First-principles data

* free-standing (001) slab of tetragonal (P42/nmc) Hf0.5Zr0.5O2 with 6 cation layers, indexed on a 3.6 × 3.6 × 5.2 Å cell, Hf and Zr in alternate planes, with 2 × (O replaced by 2 F) on each face per 26 Å² cell: r²SCAN+rVV10 (remark: not checked against measurements; it may have no barrier to the lower form; only metastable; the k-mesh can miss a band edge) electron affinity measured from the bulk EC to the mean of the two surface vacuum levels 3.91 eV